First-principles data

- gas-phase ion-pair formation e⁻ + WOF4(NHMe2) → WOF4⁻ + HNMe2⁺ + e⁻: ωB97M-V//ωB97X-D3(BJ) (remark: not checked against measurements) thermochemical reaction threshold ΔE(0 K) 6.94 eV
- the gas-phase dissociative ionization e⁻ + CoCl2(NHMe2) → CoCl(NHMe2) + Cl⁺ + 2 e⁻: B2GP-PLYP-D3(BJ)//ωB97X-D3(BJ) (remark: not checked against measurements; spin-contaminated) thermochemical reaction threshold ΔE(0 K) 16.41 eV
- the gas-phase ion-pair formation e⁻ + MoOCl(NEtMe) → MoO(NEtMe)⁺ + Cl⁻ + e⁻: PBE0-D3(BJ)//ωB97X-D3(BJ) (remark: not checked against measurements; a ground state's spin is unsure) thermochemical reaction threshold ΔE(0 K) 8.01 eV
- H⁺ fragment ion production via e⁻ + MgH2 → MgH + H⁺ + 2e⁻ in the gas phase: PBE0-D3(BJ)//ωB97X-D3(BJ) (remark: not checked against measurements) thermochemical reaction threshold ΔE(0 K) 16.42 eV
- dissociative ionization of gas-phase GeF3 by electron impact to give GeF2⁺ + F + 2e⁻: CCSD(T)//ωB97X-D3(BJ) (remark: not checked against measurements) thermochemical reaction threshold ΔE(0 K) 14.46 eV
- electron-attachment-induced cleavage of vapor-phase TiF4(PH3) into neutral TiF3(PH3) and the atomic fluorine anion: B2GP-PLYP-D3(BJ)//ωB97X-D3(BJ) (remark: not checked against measurements) thermochemical reaction threshold ΔE(0 K) 2.12 eV
- gas-phase dissociative ionization e⁻ + HfMeF2 → HfMeF⁺ + F + 2 e⁻: r²SCAN-D4//ωB97X-D3(BJ) (remark: not checked against measurements) thermochemical reaction threshold ΔE(0 K) 13.78 eV
- Cl⁺ fragment ion production via e⁻ + TaCl3(OH) → TaCl2(OH) + Cl⁺ + 2e⁻ in the gas phase: CCSD(T)//ωB97X-D3(BJ) (remark: not checked against measurements; a ground state's spin is unsure) thermochemical reaction threshold ΔE(0 K) 17.09 eV
- gas-phase dissociative electron attachment e⁻ + SiMe2(nBu) → SiMe(nBu) + CH3⁻: B2GP-PLYP-D3(BJ)//ωB97X-D3(BJ) (remark: not checked against measurements) thermochemical reaction threshold ΔE(0 K) 2.76 eV
- gas-phase dissociative electron attachment e⁻ + SiMe3(OMe) → SiMe3⁻ + OCH3: ωB97M-V//ωB97X-D3(BJ) (remark: not checked against measurements) thermochemical reaction threshold ΔE(0 K) 4.15 eV
- the gas-phase dissociative electron attachment e⁻ + Si(NMe2)3(NEtMe) → Si(NMe2)3 + NEtMe⁻: ωB97M-V//ωB97X-D3(BJ) (remark: not checked against measurements) thermochemical reaction threshold ΔE(0 K) 3.75 eV
- gas-phase dissociative ionization e⁻ + MoCpH2 → MoH2 + Cp⁺ + 2 e⁻: CCSD(T)//ωB97X-D3(BJ) (remark: not checked against measurements) thermochemical reaction threshold ΔE(0 K) 11.99 eV